Formula; System; Functional; Remark; Fermi-level-independent charge state in the band gap of amorphous InGaZn4O7 [e]
near-interface Si_Zn plus H in an a-Al2O3/a-InGaZn4O7 stack; 2.6 Å into the a-InGaZn4O7 from interface 1; r2SCAN meta-GGA; "one site in one model; shallow levels aren't counted; includes a wider rearrangement of the stack"; 3
an O vacancy with added H near the interface of amorphous HfO2 on amorphous InGaZn4O7; 6.7 Å into the amorphous InGaZn4O7 from interface 1; HSE06 hybrid DFT; "one site in one model; shallow levels aren't counted; the passivant doesn't stay bonded at the defect; includes a wider rearrangement of the stack; its depth differs with its charge"; 3